Crystal  Symmetry  Method  Result
rhombohedral Bi2AlCrO6  R3, rhombohedral  r2SCAN+U  Cr-site μ_spin magnitude (incl. SOC) 2.41 μB
triclinic RbHg2VBr8  P-1, triclinic  r2SCAN+rVV10  V-site μ_spin magnitude (incl. SOC) 1.79 μB